Simulation summary

Q: What does r2SCAN shifted to the HSE06 gap give for Rb2Be2Si2O7 (Pnn2, no. 34)?
A: The refractive index in the long-wavelength limit is 1.54, the high-frequency relative permittivity is 2.37, the RI at 589 nm is 1.55, the long-wavelength refractive-index anisotropy is 0.001, the birefringence at 589 nm is 0.001 and the Vd is 77.

Q: What does r²SCAN give for LuPa2O6 (Immm, no. 71)?
A: The ε2 at 3 eV excluding the intraband (Drude) term is 0.15 and the ε2 at 5 eV excluding the intraband (Drude) term is 5.4.

Q: What does r²SCAN give for BaLaMgSbO6 (F-43m, no. 216)?
A: The mass per unit volume is 6.63 g cm⁻³.

Q: What does r2SCAN shifted to the HSE06 gap give for Sr3Cu2Cd2As4 (P-3m1, no. 164)?
A: The refractive index in the long-wavelength limit is 3.29, the high-frequency relative permittivity is 10.9, the RI at 589 nm is 3.87, the long-wavelength refractive-index anisotropy is 0.301, the birefringence at 589 nm is 0.051 and the absorption threshold for vertical transitions at α = 1 μm⁻¹ is 0.88 eV.